Formula, Space group, System, Functional, Remark, Result
monoclinic ZrO2, P21/c, "Ga on Zr's site next to La on Zr's site, charge -1, spin 1/2, about C1 symmetry, nucleus: Zr with 7 O at 2.03 to 2.37 Å, 2.14 Å from the atom with the most spin", PBEsol on HSE06 geometries, this charge is never the stable one, quadrupole coupling eQVzz/h of ⁹¹Zr -40.0 MHz; net spin on the atom (in its Voronoi cell) -0.013 electrons
m-hafnium oxide, -, "substitutional Si impurity at the Hf site paired with a substitutional Zr impurity at the Hf site, charge -1, spin 1/2, about C1 symmetry, nucleus: Zr with 7 O at 2.09 to 2.22 Å, part of the defect, 3.33 Å from the atom with the most spin", DD-PBE0 on HSE06 geometries, -, quadrupole coupling eQVzz/h of ⁹¹Zr 34.1 MHz; net spin on the atom (in its Voronoi cell) 0.008 electrons
ZrSiO4, I41/amd, "Al on Si's site next to F on O's site, charge -1, spin 1/2, about Cs symmetry, nucleus: Zr with 7 O at 2.16 to 2.34 Å and 1 F at 2.25 Å, with the most spin", r²SCAN on HSE06 geometries, not checked against measurements, quadrupole coupling eQVzz/h of ⁹¹Zr -45.6 MHz
HfZrO4, Pc, "C on O's site next to C on O's site, polar orthorhombic phase, Hf and Zr in alternate (001) planes, charge +1, spin 1/2, on the O site with 2 Hf and 2 Zr at a mean 2.19 Å and the O site with 2 Hf and 2 Zr at a mean 2.19 Å, about C1 symmetry, nucleus: Zr with 6 O at 1.97 to 2.43 Å and 2 C at 2.28 to 2.32 Å, 2.28 Å from the atom with the most spin", hybrid DFT (HSE06), not checked against measurements; this charge is never the stable one, quadrupole coupling eQVzz/h of ⁹¹Zr 70.2 MHz; field-gradient asymmetry η 0.29